At the SCAN+rVV10 level, rhombohedral ordered Mg<sub>0.2</sub>Zn<sub>0.8</sub>Se (space group R3m, #160) shows a calculated bandgap energy of 1.9 eV.
According to optB88-vdW, tetragonal HgSnN<sub>2</sub> (space group I-42d, #122) has a calculated bandgap energy of 0.0 eV.
According to HSEsol, cubic Sr<sub>3</sub>InO (space group Pm-3m, #221) has a calculated bandgap energy of 0.0 eV.
At the HSE06 level, tetragonal ordered Cs<sub>2</sub>CaMg<sub>0.5</sub>Zn<sub>0.5</sub>As<sub>2</sub> (space group I-42m, #121) shows a calculated bandgap energy of 1.6 eV.
According to HSE06, tetragonal RuNiIr (space group I4mm, #107) (in the unit cell of RuNiCu) has a calculated bandgap energy of 0.0 eV.
According to HSE06+D3, monoclinic ScSeF (space group C2/m, #12) (under biaxial strain of +1.5% in the (001) plane) has a calculated bandgap energy of 2.8 eV.
At the r2SCAN+SOC level, tetragonal Ir<sub>2</sub>ZnSi (space group P4/mmm, #123) shows a calculated bandgap energy of 0.0 eV.
According to evGW@r2SCAN, trigonal ordered Ba<sub>0.5</sub>Sr<sub>0.5</sub>Al<sub>1.5</sub>Ga<sub>0.5</sub>O<sub>4</sub> (space group P3, #143) has a calculated bandgap energy of 7.2 eV.
At the HSE06 level, rhombohedral Mg<sub>2</sub>CdHg<sub>4</sub>S<sub>7</sub> (space group R3m, #160) (under biaxial strain of +0.5% in the (0001) plane) shows a calculated bandgap energy of 1.1 eV.
According to r2SCAN+rVV10, orthorhombic Sc<sub>2</sub>Ni<sub>2</sub>Si (space group Immm, #71) has a calculated bandgap energy of 0.0 eV.
According to HSE06, tetragonal KTlH<sub>2</sub>Br<sub>4</sub> (space group I422, #97) has a calculated bandgap energy of 4.7 eV.
At the HSE06+D3(BJ) level, monoclinic C<sub>2</sub>H<sub>3</sub>AgClN (space group P2<sub>1</sub>/m, #11) (under 3 GPa) shows a calculated bandgap energy of 4.2 eV.